DFT results

* perovskite SrTiO3 with 1 La for Sr and 1 Al for Ti in 4 formula units, lowest arrangement found, (111) film clamped to the lattice of SrRuO3, space group P1: GGA-PBEsol (remark: not checked against measurements; for one orientation of the dopants) strain-induced energy change ΔE from the zero-stress state 13.3 meV per formula unit, mean in-plane stress (positive for tension) 3.5 GPa, applied in-plane strain ε∥ (biaxial, tensile > 0) 1.04 %